DFT results

compound	space group	system	theory	ΔV/V_0 [%]
Na3VTe4	R3m	at 6 GPa	DFT (PBEsol)	-16.96
LaFeCN	P4/nmm	at 15 GPa	r2SCAN meta-GGA	-6.454